| Compound | Space group | Method | Δn | Refractive index |
|---|---|---|---|---|
| Lu2GeTe4 | Fd-3m | r²SCAN, of the electrons alone, at long wavelengths | 0.000 | 3.549 |
| Hg2Zn3(CN)4Cl2 | C222 | r²SCAN, of the electrons alone, at long wavelengths | 0.038 | 1.549 |
| KAs4O6Br | No. 191 | r²SCAN, of the electrons alone, at long wavelengths | 0.332 | 1.937 |
| RbTlP2Se6 | No. 44 | r²SCAN, of the electrons alone | 0.329 | 2.537 |
| KGeI3 (potassium germanium triiodide) | No. 9 | r²SCAN, of the electrons alone, at long wavelengths | 0.281 | 2.313 |
| BaAg2Se2 | No. 141 | r²SCAN, of the electrons alone, at long wavelengths | 0.061 | 2.427 |
| LiCaSb | F-43m | r²SCAN, of the electrons alone, at long wavelengths | 0.000 | 2.516 |
| CaCd2Sb2 | No. 164 | r²SCAN, of the electrons alone, at long wavelengths | 0.151 | 3.650 |
| BaCuBr3 | No. 9 | r²SCAN, of the electrons alone, at long wavelengths | 0.117 | 1.944 |
| KBiP2Se6 | P21 | r²SCAN, of the electrons alone, at long wavelengths | 0.252 | 2.724 |
| KSeO2F (potassium fluoroselenite) | No. 11 | HSE06, of the electrons alone, at long wavelengths | 0.091 | 1.495 |
| Ti2O3(C4O4) | Cmmm | r²SCAN, of the electrons alone, at long wavelengths | 0.330 | 2.156 |
| NaO2H | Cm | HSE06, of the electrons alone, at long wavelengths | 0.203 | 1.502 |